First-principles data

Q: What does PBEsol give for the (11-20) surface of GaBAsSb (R3m) (3.8 Å film)?
A: The calculated E_gap is 1.07 eV.

Q: What does HSE06 give for the (11-20) Li4SrCTe surface (R3m, #160) (4.3 Å thick film) (remark: doubtful: the cells may differ in a second way, such as a distortion that only some of them made, so their differences needn't come from the stated change)?
A: The calculated E_gap is 0.86 eV.

Q: What does HSE06@PBE give for the (11-20) surface of Ge2STe (R3m) (6.0 Å film)?
A: The calculated E_gap is 1.02 eV.

Task: estimate the LDA result for the (11-20) SnSi2Ge3 surface (P3m1, #156) (8.1 Å film with H-terminated surfaces).
Answer: calculated E_gap 1.18 eV

Task: estimate the HSE06 result for the (11-20) SnPbSSe surface (R3m, #160) (8.5 Å thick film).
Answer: calculated E_gap 1.52 eV

Task: estimate the PBE0@PBE result for a sheet of PbSe.
Answer: calculated E_gap 2.38 eV

Task: estimate the PBEsol result for the (11-20) cobalt aluminide surface (R-3m, #166) (8.0 Å thick film).
Answer: calculated E_gap 0.00 eV
Measurements on bulk CoAl (Pm-3m) find a band gap of 0 eV (metallic, no gap).

Task: estimate the PW91 result for the (010) Cd3SSeTe surface (Imm2, #44) (6.6 Å thick film).
Answer: calculated E_gap 1.25 eV

Q: What does PBE give for the (10-10) surface of BaCu (P63/mmc) (7.7 Å film)?
A: The calculated E_gap is 0.00 eV.

Q: What does LDA give for VInSe4 (P2/m, #10)?
A: The calculated E_gap is 0.00 eV.

Task: estimate the PBE+D3(BJ) result for the (11-20) surface of wurtzite InN (P63mc) (7.1 Å film).
Answer: calculated E_gap 0.51 eV
When bulk InN (wurtzite, P63mc) is measured, the band gap is 0.7 eV (298 K, approximate).

Task: estimate the LDA result for the (110) chalcopyrite-type ZGP surface (9.7 Å thick film).
Answer: calculated E_gap 0.67 eV
As measured, bulk ZnGeP2 (I-42d) has a band gap of 2.1 eV (single crystal, 300 K).

Q: What does LDA give for the (010) ordered Na0.5Li0.5S surface (C2/m, #12) (11.4 Å thick film)?
A: The calculated E_gap is 0.95 eV.

Q: What does HSE06@PBE give for ordered Mg0.5Zn0.5O (P4/mmm, #123)?
A: The calculated E_gap is 3.48 eV.
When Mg0.5Zn0.5O (alloy) is measured, the band gap is 4.5 eV (film).

Task: estimate the HSE06@PBE result for the (010) β-NaFeO2-type magnesium silicon nitride surface (16.2 Å thick film).
Answer: calculated E_gap 4.37 eV
Experimentally, bulk MgSiN2 (Pna21) has a band gap of 5.6 eV (X-ray emission and absorption).

Q: What does PBE give for S-Al2CuMg?
A: The calculated E_gap is 0.00 eV.